DFT results

| Formula | Space group | System | Functional | Cell volume per atom [Å^3/atom] |
|---|---|---|---|---|
| BaB$_6$O$_4$N$_4$ | Pmna, No. 53 | NM calculation | HSE06 | 11.5 |